Computed values

r²SCAN on r²SCAN+rVV10 geometries run on H_fcc/Ru(0001) at θ_H = 1, surface Ru atom (bonded to 2 H and 9 Ru, and to O of the adsorbate; level with the adsorbate-free surface's top heavy atom; one of 3 alike) beside reacted MeCHO (turned into C2H5O (with H from the slab, on Ru)), surface concentration Γ = 0.99 nm⁻² (remark: other products may be lower) finished: Bader charge of Ru (ground state) = 0.29 e, Bader charge of Ru (with the core hole, counting its charge) = -0.03 e